r²SCAN+D3(BJ) predicts that K2SnI6 in P4/mnc (remark: doubtful: it includes the strain energy of another functional's geometry) has an energy relative to the Fm-3m structure of -26.57 meV/atom.
DFT-PBEsol gives Ga3Al2P4Sb in Cm a formation energy of -0.37 eV/atom.
BEEF-vdW gives Co2 In1 Ni2 U1 in Imm2 a computed band gap of 0.00 eV.
Experimentally, TiAl3 (I4/mmm) has a formation enthalpy of -145.2 kJ/mol, or -0.37622 eV/atom (from fcc Al and alpha-Ti). optB88-vdW gives cubic TiAl3 a formation energy of -0.37 eV/atom.